Calculated properties

According to GGA-PBEsol, CeSi<sub>2</sub> (I4<sub>1</sub>/amd) has a log10(T<sub>K</sub> in K) of 3.0, a fraction of time with no 4f electrons on Ce within the Kondo model of 13 % and a mean hybridisation ⟨Δ_4f⟩ from −3 to 0 eV relative to E<sub>F</sub> of 96 meV.